Simulation summary

MgZn2-type ScTc2, (10-10) face, slab thickness = 9.0 Å; r2SCAN+SOC; DOS near EF (about ±0.2 eV) 0.762 states/eV per atom